DFT results

| Compound | System | Theory | Remark | Result |
|---|---|---|---|---|
| reaction Al(N(CH3)2)2(Cp)* → Al(N(CH3)2)(Cp)* + N(CH3)2* on Al-terminated D023-ZrAl3(110) | - | RPBE//rev-vdW-DF2 | this method puts whole depositions too far uphill | ΔE of reaction with adsorbates at infinite separation -0.87 eV |
| the gas-phase addition MoO2Cl2 + N2H4 → MoO(NH2NH)(OH)Cl2 | - | PW6B95-D3(BJ)//ωB97X-D3(BJ) | not checked against measurements | enthalpy change from reactants to products at 298 K -45.1 kJ/mol |
| amorphous In-Ga-Zn-O (In:Ga:Zn = 5:1:6) | O atom (bonded to 3 In; 2.87 Å from the defect) at an O vacancy (charge +2; the missing O was bonded to 3 In and 1 Ga; nearest metals In at 2.4 Å, In at 2.5 Å, Ga at 2.6 Å, In at 2.8 Å and Zn at 3.4 Å) | HSE06 on r²SCAN geometries | such values missed their lab check; a learned potential made the glass | ¹⁷O quadrupole coupling C_Q (eQV_zz/h) -5.26 MHz |
| CH3 on Cl-precovered Rh(211) (5.6 Cl/nm²) | 1.07 nm² cell | rev-vdW-DF2 | - | net Bader charge of the adsorbate -0.07 e; change in surface work function after adsorption 0.00 eV; maximum harmonic vibrational wavenumber of the adsorbate 3055 cm^-1 |
| CO at Ni-terminated Ni2Si(100) (δ phase, b < a < c axis convention) precovered by 15.3 Si per nm² | 1.05 nm² cell | r²SCAN+rVV10//rev-vdW-DF2 | the same calculation in rev-vdW-DF2 missed its lab check on clean surfaces; the surface itself rearranges | adsorption energy (negative values indicate binding) -0.65 eV; shift in adsorption energy vs. the clean surface (positive if weaker) 1.36 eV |
| surface reaction Al(CH3)2Cl(ads) → Al(CH3)2(ads) + Cl(ads) on Al/Ni-terminated NiAl(110) initially covered with CH2CHCH2 at 3.2 per nm² | 0.94 nm² cell | RPBE//rev-vdW-DF2 | the saddle has no imaginary mode on a rigid slab; the reactant is unbound in this method, so this means little | activation barrier relative to the adsorbed reactant 0.69 eV |
| IrCl(CO)3 adsorbed on the mixed aluminum/iridium-terminated (110) face of IrAl already covered with 7.8 hydrogen atoms per square nanometer | 1.02 nm² cell | r²SCAN+rVV10//rev-vdW-DF2 | the same calculation in rev-vdW-DF2 missed its lab check on clean surfaces; a bond is so stretched that an adsorbate may be little more than its pieces; an adsorbed state may be short-lived | adsorption energy (negative values indicate binding) -3.71 eV |
| bare amorphous Al2O3 | surface Al atom (bonded to 4 O, and to O of the adsorbate; 1.1 Å below the adsorbate-free surface's top heavy atom) beside intact adsorbed MeOH, coverage 0.90 per nm² | r²SCAN+rVV10 | one small patch, and a learned potential made the glass; at best metastable, as a reacted form is lower | smallest bonded Al–O distance 1.73 Å; maximum Al–O bond length 1.90 Å; substrate–adsorbate bond distance d(Al–O) 1.93 Å |
| β-Si3N4(0001) with 6.0 NH2 and 6.0 NH per nm² | band of the C-C stretch of CH2 bonded to C and Si (mixed with the rock of CH3 bonded to C; the higher in wavenumber of 2 such; one mode per cell) at the reacting site after the step N-H* + Si(nPr)(OMe)3 → N-Si(nPr)(OMe)2* + MeOH, 1.5 nm² cell | DFT (PBEsol) | the product may have lower forms | average length of the stretching bonds 1.528 Å |
| polar Pca2₁ Hf0.5Zr0.5O2 with cation-site fractions of 6.25% Y and 6.25% Ta | clamped to the polar phase's (001) plane at +2% biaxial strain, in its own lowest orientation, one quasi-random Hf14Zr14Y2Ta2O64 cell | r²SCAN+rVV10 | - | cell volume per cation 34.46 Å³; mean in-plane stress (tensile positive) 6.2 GPa |
| hydroxylated (0001) slab of hexagonal La2O3 (OH coverage: 10.0 nm⁻²) | C atom (in C9H24N3Zr; bonded to 3 H and N; one of 3 alike) of the adsorbed product of the step O-H* + Zr(NEtMe)4 → O-Zr(NEtMe)3* + HNEtMe, coverage 0.83 per nm² | r²SCAN ΔSCF on r²SCAN+rVV10 geometries | not checked against measurements; one of several forms of this termination; the surface is metastable, as it has a lower form; the product may have lower forms | initial-state part of the C 1s shift (relative to C bonded to 3 H and N in gaseous Zr(NEtMe)4, a mean over 4 such atoms) -0.67 eV |
| α-cristobalite SiO2(101) slab with single (Q3) silanols at a coverage of 4.9 nm⁻² | C atom (in C6H20Hf2N3O3; bonded to 3 H and N; one of 6 alike) of the adsorbed product of the step Hf-O-H* + Hf(NMe2)4 → Hf-O-Hf(NMe2)3* + HNMe2 (earlier: HfCl4 binds at O-H and loses Cl as HCl, then H2O replaces the grafted group's Cl with OH, releasing HCl (three times)), coverage 0.61 per nm² | HSE06 ΔSCF on r²SCAN+rVV10 geometries | not checked against measurements; the product may have lower forms | C 1s core-level shift (CLS) vs. C bonded to 3 H and N in gas-phase TDMAH, averaged over 8 such atoms -0.18 eV |
| initially clean buckled-dimer Si(100)-p(2×2) with 10.2 Cl atoms added per nm² | one impact of a neutral 15 eV Ar atom, incident along the normal, aimed at a point 0.1 Å from the middle of the widest gap between the top atoms, on a line that passes 0.29 Å from Cl 1.1 Å below the top and 0.60 Å from Si 3.0 Å below the top, slab at 0 K | r²SCAN molecular dynamics | not checked against measurements; one trajectory, not a mean | Ar kinetic energy after reflection 0.48 eV; E_out/Ein for reflected Ar 3.2 %; polar exit angle θf of scattered Ar, measured from the normal 39 °; total scattering angle of reflected Ar with respect to the incident beam direction 141 ° |
| free-standing (110) slab of zinc blende (F-43m) ZnO, 10 cation layers thick | indexed on a 4.5 × 4.5 × 4.5 Å cell, 2×2 cell, with 3 H2O taken up on each face per 58 Å² cell | LDA on r²SCAN+rVV10 geometries | not checked against measurements | E − E(bulk P63mc wurtzite + free H2O) at 0 K 1.4 meV per cation; energy of the crystal that it was cut from relative to the bulk wurtzite (P63mc) phase 13.2 meV per cation |
| clean Ge(111)-2x2, adatom model | reaction SiCl4(g) → SiCl3* + Cl* (dissociative adsorption; SiCl3 goes to the Ge rest atom and Cl to the Ge adatom) at an adatom and the nearest rest atom (bare Ge and bare Ge), 1.66 nm² cell | r²SCAN+rVV10 | - | bond distance of the new Si-Ge bond in the product state 2.38 Å; bond distance of the new Cl-Ge bond in the product state 2.19 Å |
| bare (110) surface of RuAl | ordered monolayer of the phosphonic acid C11H25O4P (R-PO(OH)2 → RPO3H* + ½ H2, R = 11-hydroxyundecyl), 3.99 molecules per nm², 1 per cell | optB88-vdW on rev-vdW-DF2 geometries | not checked against measurements; r2SCAN+rVV10's magnetism here may be an artefact | ΔE_rxn per molecule (vs uncoated surface + gas, negative if favourable) -3.35 eV |
| bare Al(111) | ordered monolayer of the carboxylic acid C7HF5O2 (R-COOH → RCOO* + ½ H2, R = pentafluorophenyl), 4.15 molecules per nm², 2 per cell | r²SCAN+rVV10 on rev-vdW-DF2 geometries | not checked against measurements | work function Φ of the uncoated substrate 4.15 eV |
| amorphous In-Ga-Zn-O (In:Ga:Zn = 2:3:1) | O atom (bonded to 1 In, 1 Ga and 2 Zn at 1.90 to 2.11 Å), defect-free, quenched sample 4 | LAK on r²SCAN geometries | such values missed their lab check; a learned potential made the glass | ¹⁷O quadrupole coupling C_Q (eQV_zz/h) -1.71 MHz |
| clean Ag(111) single-crystal surface | ordered monolayer of the sulfonic acid C6H6O3S (R-SO3H → RSO3* + ½ H2, R = phenyl), 3.97 molecules per nm², 2 per cell | optB88-vdW on rev-vdW-DF2 geometries | not checked against measurements; noisy by about 0.05 eV | work function Φ of the uncoated substrate 4.81 eV |
| bare Ir(100) following fluorine adsorption, 3.4 × 10¹⁴ cm⁻² F added | reaction HF(g) → F(surface) + 1/2 H2(g), 1.18 nm² cell | r²SCAN+rVV10 | this method missed its lab check | average ΔE of reaction over the coverage range from zero to the present coverage -0.26 eV |
| bare rutile TiO2(110) | etch step *OH + *OH → *O + H2O(g) (H2O forming from OH and a neighbouring OH; once the site has reacted with 2 HCl), 1.15 nm² cell | HSE06-D3(BJ)//r²SCAN+rVV10 | not checked against measurements; a better way to the gas may need less; sensitive to the slab's thickness | energy of the desorbed gaseous product relative to its adsorbed state 1.66 eV |
| fragmentation of adsorbed Si2H6 into adsorbed SiH3SiH2 and one hydrogen adatom on the Si-terminated (112) face of tetragonal WSi2 with silicon predeposited at an areal density of 14.5 atoms/nm² | 1.24 nm² cell | harmonic transition-state theory on RPBE//rev-vdW-DF2 | the surface itself rearranges; the layer rearranges into a lower form than its reference; the search may have missed a lower arrangement of the layer | log10 of the reaction probability per incident gas molecule at 300 °C -7.7 |
| Cl diffusion along the coincidence interface of Mo(110) with N-terminated WC-type TaN(0001) | matched at 15:14 surface cells, rotated by 0.4°, TaN strained by 1.4% and -0.7% | DFT (PBEsol) | the same calculation in r2SCAN missed its lab check; an idealized interface | energy penalty for substitutional occupancy by Cl relative to its most stable state there 0.00 eV; energy of the Cl_Mo–v_Mo pair above the most favourable Cl configuration there 1.12 eV; energy penalty for Cl as an interstitial or interstitialcy relative to its most stable state there 1.05 eV |
| WS2 | recoiling W atom, 2H polytype, bonded to 6 S, 150-atom cell at 0 K, at r2SCAN+rVV10's lattice, kicked along [-1 0.52 0.48 0.11], 36° from pointing at a bonded neighbour, on a line that passes 0.9 Å from the W atom 3.0 Å ahead, one trajectory after a recoil of 35.7 eV | HSE06 on r²SCAN geometries | not checked against measurements | highest potential energy of any trajectory frame, referenced to the ideal crystal 28.18 eV |
| 4H-carborundum | boron–boron complex (BSi–BC), 4H polytype, charge 0, Cs symmetry, local vibrational mode: the highest of 2, mostly of atoms other than the defect's B and B, in a phonon gap | DFT (r2SCAN) | - | fraction of the mode's kinetic energy on a C atom 1.65 Å from the defect's B atom 0.33; greater of the fractional contributions to the mode kinetic energy from the 2 C neighbours 1.64 Å away from the B of the defect 0.25; fraction of the mode's kinetic energy on a C atom 1.64 Å from the defect's B atom (smaller fraction of 2 such atoms) 0.13; fraction of the mode's kinetic energy on the defect B atom nearest to C 0.04 |
| amorphous In-Ga oxide (In:Ga = 1:5) | Ga atom (neighbours O at 1.78, 1.82, 1.89 and 1.94 Å; nearest metal Ga at 2.66 Å; 3.71 Å from the defect) at an O vacancy (charge +2; the missing O was bonded to 2 In and 2 Ga; nearest metals Ga at 1.7 Å, Ga at 2.2 Å, In at 2.5 Å, In at 2.9 Å and Ga at 3.1 Å) | DFT (r2SCAN) | not checked against measurements; a learned potential made the glass; includes a lasting rearrangement of the glass; without the cell's charged background, about 0.2 eV higher per unit of positive charge; with the core hole its sign may differ | initial-state gallium 1s core-electron binding energy minus its mean value in the film without defects 0.56 eV; initial-state Ga 1s core-level binding energy shift relative to the same atom in the defect-free structure 0.50 eV |
| initially bare Mo(110), then modified (added S: 4.8 per nm²) | recoil ejection of S from the surface, kick along the outward normal to the S atom, which has 3 S-Mo bonds to the surface and is outermost, 0.84 nm² cell at 0 K | r²SCAN molecular dynamics | this method missed its lab check on differences between elements' cohesive energies | minimum recoil kinetic energy needed to escape the surface 6.13 eV; Eth(recoil)/E_removal(frozen atoms) 1.05 |
| gaseous Mo(MeCp) | name: (methylcyclopentadienyl)molybdenum | B2GP-PLYP-D3(BJ)//ωB97X-D3(BJ) | this method's mean absolute error is over its lab check's limit | adiabatic electron affinity EA_ad 0.93 eV |
| clean Ni(111) single-crystal surface | ordered monolayer of the alcohol C4H10O (R-OH → RO* + ½ H2, R = butyl), 4.81 molecules per nm², 1 per cell | rev-vdW-DF2 | this kind of calculation missed its lab check | monolayer height, measured from the uncoated surface's highest atom to the molecules' highest atom with H omitted 5.5 Å |
| reaction Hf(NH3)Cp2* → Hf(NH3)(Cp)* + (Cp)* on Hf/N-terminated HfN(100) | - | RPBE//rev-vdW-DF2 | this method puts whole depositions too far uphill | ΔE of reaction with adsorbates at infinite separation -0.28 eV |
| the reaction cyclo[CH(SiI)CHCHCHCH]* → cyclo[CH(Si)CHCHCHCH]* + I* on Si-terminated Mo5Si3(110) | - | harmonic transition-state theory on optB88-vdW//rev-vdW-DF2 | the same calculation in rev-vdW-DF2 missed its lab check on barriers; a bond is so stretched that an adsorbate may be little more than its pieces; the barrier may be far too high, as the path may not begin at the reactant's lowest pose | log10(kf/s⁻¹) at 200 °C 8.0; log10(kf/s⁻¹) at 300 °C 8.9; log10(kf/s⁻¹) at 400 °C 9.5 |
| freestanding AlN thin film with (10-10) orientation and 6 cation layers derived from the wurtzite structure (P63mc) | 3×2 cell, bare, doped with 1 Ga for Al per 92 Å² cell, dopants in the outermost cation layer | r²SCAN+rVV10 | not checked against measurements | solution energy (taking up wurtzite GaN and giving off wurtzite AlN) -0.295 eV per Ga; E_vac offset change vs. undoped film (dopant-side face − far face) 0.04 eV |